We ran r²SCAN on an O atom (bonded to 1 Ga and 2 Zn; 2.55 Å from the defect) at interstitial H (charge -1; as H on metal; nearest metals Zn at 1.7 Å, Zn at 1.7 Å, Zn at 2.6 Å, Zn at 2.8 Å and Zn at 3.3 Å) in amorphous-phase InGaZnO4 (remark: such values missed their lab check; a learned potential made the glass; usually not the lowest form at this charge; includes a lasting rearrangement of the glass) and found that its ¹⁷O quadrupole coupling C_Q (eQV_zz/h) is 5.87 MHz and its electric-field-gradient (EFG) asymmetry η is 0.62.